Computed values

* InPtTh (space group P-62m), (10-10)-oriented surface, t_film = 13.0 Å: PBEsol work function Φ 3.28 eV
* AmP (space group Fm-3m), (110) surface, 6.0 Å film: r2SCAN work function Φ 3.43 eV
* Mo2TaC (space group P6_3/mmc), (11-20)-oriented surface, t_film = 4.5 Å: r2SCAN work function Φ 3.92 eV
* La4Ba2As3N2 (space group I4/mmm), (101)-oriented surface, t_film = 4.8 Å: HISS work function Φ 2.15 eV
* Ga2Al3 (space group R-3m), (10-11) surface, 7.5 Å film: MGGAC work function Φ 4.39 eV
* Cu2Co (space group P-6m2), (11-20)-oriented surface, t_film = 3.7 Å: HSE06 work function Φ 4.09 eV
* Cu5Ge (space group Cmmm), (100) surface, 7.3 Å film: HSE06 work function Φ 4.55 eV
* TiNi2Si6 (space group P-3m1), (10-10) surface, 12.8 Å film: r2SCAN work function Φ 4.89 eV
* La2Rh2Pd (space group P4/mbm), (100) surface, 7.4 Å film: r2SCAN+SOC work function Φ 2.69 eV
* AgPdSc (space group Cmcm), (010)-oriented surface, t_film = 13.7 Å: r2SCAN work function Φ 4.13 eV
* Cu3AsSe4 (space group Pmn2_1), (110)-oriented surface, t_film = 10.1 Å: LDA work function Φ 5.45 eV
* MoW2Ta2S10, neutral point defect Ta_W (site 1 of 2) in a sheet, simulation box of 30 atoms: HSE06 work function Φ 5.95 eV